Within DFT-HSE06, the La₂Pd₂Cu(100) surface (space group Immm) (4.5 Å film) is found to have a calculated band gap of 0.00 eV.
Within MACE-MPA-0 (machine-learned potential), substitutional chlorine on the oxygen site (next to 1 Al, 1 Cu and 2 In) in Cu₂InAlO₄ (space group P2/m) (1 in 16) is found to have an energy of substitution of 3.37 eV.